First-principles data

Crystal  Symmetry  System  Method  Remark  Result
3C-SiC (F-43m) with Se on 3.12% of the Si sites (1.5×10²¹ cm⁻³)  -  periodic array of neutral dopants, at the undoped r2SCAN lattice, site symmetry -43m, no spin-orbit coupling  LAK on r2SCAN geometries  the same calculation in HSE06 missed its lab check; another form is close in energy, and other methods may prefer it; the Fermi level is uncertain  Fermi level above the valence band edge 2.810 eV
reaction Al(hfac)I* → AlI* + hfac* on Al/Cu-terminated θ-CuAl2(101)  -  hfac: hexafluoroacetylacetonate  harmonic transition-state theory on rev-vdW-DF2  this method missed its lab check on barriers; the surface itself rearranges  log10 of the forward rate constant in s⁻¹ (200 °C) -1.0; log10 of the forward rate constant in s⁻¹ (300 °C) 1.5; log10 of the forward rate constant in s⁻¹ (400 °C) 3.3; log10 of the backward rate constant in s⁻¹ (300 °C, per site at unit coverages) 7.9
N diffusion along the Σ11 symmetric tilt grain boundary of fcc Cu with boundary plane (113) and tilt axis [1-10]  -  -  PBEsol  the same calculation in r2SCAN missed its lab check  activation energy including any defect formation (along [1-10]) 1.01 eV; activation energy including any defect formation (along [33-2]) 1.26 eV; activation energy in the easiest direction minus the bulk's -0.07 eV; activation energy in the easiest direction minus the bulk's, plus the segregation energy -0.69 eV
near-interface O vacancy complexed with 2 H atoms at GeO2/Ge(001)  -  0.4 angstroms inside the GeO2 (amorphous) from interface 1  HISS  one site in one model; not checked against measurements  passivation reaction energy (negative if exothermic) exchanging atoms with H2 molecules (Fermi level at mid-gap of Ge) -0.78 eV
α-gallium(III) nitride  -  Ir at an interstitial site, charge +2, spin 1/2, about Cs symmetry, nucleus: Ir with 3 N at 1.74 to 2.18 Å and 4 Ga at 2.33 to 2.73 Å, part of the defect and with the most spin  PBEsol on HSE06 geometries  transition-metal guests' couplings missed their lab check; this charge is never the stable one; much of the isotropic part may be the PAW potential's error; the PAW potential made test molecules' isotropic parts too large; the orbital term is left out, and may be large; the isotropic part lacks core polarization  isotropic ¹⁹³Ir hyperfine coupling a 1.10 MHz
inward diffusion of S at the Si-terminated (10-11) facet of the hexagonal phase of MoSi2  -  from the most stable adsorbed state of S to its most stable absorbed state at depth ≤ 2.15 Å, at 1.4 atoms/nm²  r2SCAN+rVV10 + harmonic transition-state theory on rescaled rev-vdW-DF2 geometries and vibrations  not checked against measurements; the saddle leads to a state with a displaced host atom  log10 of the rate constant in s⁻¹ (200 °C) -47.9; log10 of the rate constant in s⁻¹ (300 °C) -37.4; log10 of the rate constant in s⁻¹ (400 °C) -29.9
gaseous [AlH3]2  -  name: aluminium trihydride dimer  binary-encounter-Bethe (BEB) theory on G0W0 levels//ωB97X-D3(BJ)  not checked against measurements  electron-impact ionization rate coefficient (Maxwellian electrons, kT = 2 eV) 2e-16 m³/s; electron-impact ionization rate coefficient (Maxwellian electrons, kT = 3 eV) 1.9e-15 m³/s; electron-impact ionization rate coefficient (Maxwellian electrons, kT = 5 eV) 1.4e-14 m³/s; electron-impact ionization rate coefficient (Maxwellian electrons, kT = 10 eV) 7.1e-14 m³/s
4H-silicon carbide  P6_3mc, hexagonal  Mg on the Si site next to Ti on the Si site, 4H polytype, charge -1, spin 1/2, on the quasi-cubic site of Si and the quasi-cubic site of Si, about C1 symmetry, nucleus: Mg with 4 C at 2.07 to 2.18 Å, part of the defect, 2.18 Å from the atom with the most spin  PBEsol on HSE06 geometries  the isotropic part lacks core polarization  isotropic ²⁵Mg hyperfine coupling a 2.40 MHz; axial ²⁵Mg hyperfine coupling b (A∥ = a + 2b) -2.56 MHz
clean Mo(110)  -  one impact of a neutral 50 eV Ar atom, θ_i = 0° from the normal, aim point 0.1 Å off the center of the widest top-layer gap, impact parameter b = 1.56 Å (top Mo) and 1.72 Å (top Mo), T_slab = 0 K, depth = 0 at the topmost host atom, positive downward  r2SCAN molecular dynamics  one trajectory, not a mean  depth of the projectile (at 209 fs) -4.39 Å
hydroxylated monoclinic HfO2 (-111) facet with 2.3 terminal OH and 2.3 μ-OH groups per nm²  -  Ta atom (bonded to 5 F, and to 2 O of the surface) of intact adsorbed TaF5, adsorption density 0.76 nm⁻²  r2SCAN on r2SCAN+rVV10 geometries  partly dissociated, with a bond stretched by over 18%; a bond of the surface opens  Bader charge of Ta (ground state) 3.09 e; Bader charge of Ta (with the core hole, counting its charge) 3.01 e; adsorbate's gain of Bader electrons with the core hole (which overstates the charge transfer) 0.55
a single Ti adatom at a close-packed step of Ir(100)  -  -  r2SCAN+rVV10  -  energy at the step's foot relative to the terrace -0.353 eV
bare tetragonal SrTiO3(001), SrO-ended  -  ordered monolayer of the carboxylic acid C11H5F17O2 (R-COOH → RCOO* + H*, R = 1H,1H,2H,2H-perfluorodecyl, H* on a surface anion), 2.2 molecules per nm², 2 per cell  rev-vdW-DF2  this kind of calculation missed its lab check; such changes were mostly too negative  change in work function on coating (the step in the vacuum level, with no band bending) 1.60 eV
β-gallium(III) oxide  -  Li on the Ga site next to H at an interstitial site, charge +1, spin 1, on the Ga site with 4 O at a mean 1.84 Å, about Cs symmetry, nucleus: Ga with 4 O at 1.83 to 1.86 Å, 3.26 Å from the atom with the most spin, mean of 2 alike  r2SCAN on HSE06 geometries  -  quadrupole coupling eQVzz/h of ⁶⁹Ga 17.4 MHz; net spin on the atom (in its Voronoi cell) -0.002 electrons
amorphous In-Ga-Zn oxide (In:Ga:Zn = 1:4:1)  -  Zn atom (bonded to 4 O; 3.74 Å from the defect) at an O vacancy (charge 0; the missing O was bonded to 1 Ga and 2 Zn; nearest metals Zn at 1.5 Å, Ga at 1.7 Å, Zn at 1.9 Å, Ga at 3.2 Å and In at 3.6 Å)  r²SCAN  such values missed their lab check; a learned potential made the glass; includes a lasting rearrangement of the glass; the sign means little, as η is near 1  quadrupole coupling C_Q of ⁶⁷Zn -27.3 MHz; field-gradient asymmetry η 0.92
SiH2I2(ads) → SiH2I(ads) + I(ads) on NiSi2(111) (Si termination, Cl precoverage 7.8 nm⁻²)  -  A = 1.15 nm²  harmonic transition-state theory on RPBE//rev-vdW-DF2  the barrier may be too high, as the path starts above the reactants' lowest state; the surface itself rearranges; the layer rearranges into a higher form than its reference, and a lower one may exist; the reactant is unbound in this method, so this means little  log10 of the forward rate constant in s⁻¹ (200 °C) -33.1; log10 of the forward rate constant in s⁻¹ (300 °C) -25.3; log10 of the forward rate constant in s⁻¹ (400 °C) -19.8
amorphous In2O3  -  O atom (bonded to 4 In; 2.74 Å from the defect) at an O vacancy holding two H (charge +2; as one H on metal and a hydroxyl; the missing O was bonded to 4 In; nearest metals In at 2.0 Å, In at 2.3 Å, In at 2.4 Å, In at 2.9 Å and In at 4.0 Å)  r²SCAN  not checked against measurements; a learned potential made the glass; without the cell's charged background, about 0.2 eV higher per unit of positive charge; with the core hole its sign may differ  initial-state O 1s binding-energy shift (relative to its element's mean in the defect-free film) 0.93 eV; initial-state O 1s binding-energy shift (relative to the same atom without the defect) 0.19 eV